DFT results

1. NiInF6 (space group R-3), magnetic ordering: ferromagnetic: DFT-PBEsol density of states within about 0.4 eV of the Fermi level 0.338 states/eV per atom, spin polarisation near the Fermi level 85.42 %, largest spin moment on one atom 0.795 μB
2. Pt6VNb (space group P4/mmm): DFT-r2SCAN formation energy -0.6 eV per atom
3. CsIBr (space group C2/m), C2/m-type order, 50% pairs of dissimilar atoms: DFT (LDA) (remark: doubtful: it includes the strain energy of another functional's geometry) energy relative to the Cm order with 100% unlike pairs -65.95 meV/atom
4. HfTa3O8 (space group Pmmm): MACE-MPA-0 (machine-learned potential) volume 11 Å³ per atom